Computed values

Within optPBE-vdW, TiPt2Ni in P4/mmm (at the lattice parameters of ZrPt2Ni) is found to have a frequency of the lowest Γ-point optical mode (negative values denote imaginary frequencies) of 51.61 cm^-1. Within r²SCAN, Y3AsTe2 in P-3m1 (-0.75% biaxial strain in the (0001) plane) is found to have a frequency of the lowest Γ-point optical mode (negative values denote imaginary frequencies) of 81.95 cm^-1. Within HSE, GeNb3C3Sn in Amm2 is found to have a frequency of the lowest Γ-point optical mode (negative values denote imaginary frequencies) of 77.41 cm^-1. Within GGA-PBEsol, MoCuAl4 in P4/mmm is found to have a frequency of the lowest Γ-point optical mode (negative values denote imaginary frequencies) of 150.0 cm^-1, an e-ph resistivity at room temperature (I ∥ ab) of 23.31 μΩ·cm, a phonon-limited electrical resistivity ρc at room temperature of 23.66 μΩ·cm, an electron-phonon coupling constant λ of 0.414 and an electron mean free path (EMFP) at room temperature of 6.784 nm. SrTeF6 in C2/m was studied in GGA-PBEsol, where its frequency of the lowest Γ-point optical mode (negative values denote imaginary frequencies) equals 16.61 cm^-1, its average ε∞ equals 2.142 and its directionally averaged long-wavelength refractive index equals 1.464. Within GGA-PBEsol, Mn5Pt in Cmmm (remark: doubtful) is found to have a frequency of the lowest Γ-point optical mode (negative values denote imaginary frequencies) of 137.2 cm^-1. Within r²SCAN, GaAl5N6 in P3m1 (under uniaxial strain of -3% in the [0001] direction) is found to have a frequency of the lowest Γ-point optical mode (negative values denote imaginary frequencies) of 100.5 cm^-1, a mean κ_lat (T = 300 K) of 148.3 W/m·K, a κL perpendicular to c at room temperature of 189.5 W/m·K and a directionally averaged lattice thermal conductivity at room temperature without isotope scattering of 153.7 W/m·K. SrZrCu2Zn2 in P-3m1 was studied in HSE, where its frequency of the lowest Γ-point optical mode (negative values denote imaginary frequencies) equals 69.69 cm^-1. ordered ScSi0.5Ge0.5S3 in R3 (at the lattice parameters of Sc2SiGeSe6) was studied in r2SCAN+D3(BJ), where its frequency of the lowest Γ-point optical mode (negative values denote imaginary frequencies) equals 102.5 cm^-1. Within PET-OMat-S (machine-learned potential), Ge7SSe5Te in R3m is found to have a frequency of the lowest Γ-point optical mode (negative values denote imaginary frequencies) of 26.86 cm^-1, a mean κ_lat (T = 300 K) of 1.633 W/m·K, a κL perpendicular to c at room temperature of 1.996 W/m·K, a c-axis κ_lat at room temperature of 0.908 W/m·K and a directionally averaged lattice thermal conductivity at room temperature without isotope scattering of 1.652 W/m·K. Within r²SCAN, ordered MgSe0.5Te0.5 in P3m1 (shear strain of +4.5% between the [0001] and [1-100] directions) is found to have a frequency of the lowest Γ-point optical mode (negative values denote imaginary frequencies) of 50.60 cm^-1, a mean κ_lat (T = 300 K) of 12.22 W/m·K, a κL perpendicular to c at room temperature of 13.07 W/m·K, a c-axis κ_lat at room temperature of 10.52 W/m·K and a directionally averaged lattice thermal conductivity at room temperature without isotope scattering of 12.95 W/m·K. ordered Sr0.5Ca0.5Sb2 in P-1 (under biaxial strain of +1% in the (001) plane) was studied in r²SCAN, where its frequency of the lowest Γ-point optical mode (negative values denote imaginary frequencies) equals 43.33 cm^-1. Within rev-vdW-DF2, NbAsS in Immm (under uniaxial strain of +3% in the [001] direction) is found to have a frequency of the lowest Γ-point optical mode (negative values denote imaginary frequencies) of 18.66 cm^-1. Tl2CdZnF6 in P4/mmm (at 8 GPa) was studied in GGA-PBEsol, where its frequency of the lowest Γ-point optical mode (negative values denote imaginary frequencies) equals -66.66 cm^-1, its average ε∞ equals 3.549, its directionally averaged long-wavelength refractive index equals 1.884 and its birefringence Δn (ne − no) equals 0.005. Within HSE, ZrTiSi in I4/mmm (under biaxial strain of -1.2% in the (001) plane) is found to have a frequency of the lowest Γ-point optical mode (negative values denote imaginary frequencies) of 150.1 cm^-1. Within GGA-PBEsol, L1₂-ordered Pt3Ag (under biaxial strain of +0.8% in the (001) plane) is found to have a frequency of the lowest Γ-point optical mode (negative values denote imaginary frequencies) of 119.3 cm^-1.